Crystal; Space group; Functional; Result
Pb3Zn3S2Se4; P3m1; LDA; formation energy -0.47 eV/atom
BiSeBr; P21/m; r2SCAN+D4; "onset of strong absorption (10 per μm) 2.709 eV; reflectance at 589 nm 29.62 %; refractive index at 589 nm 3.385; extinction coefficient at 589 nm 0.098; refractive index at 193 nm 0.530; extinction coefficient at 193 nm 1.659"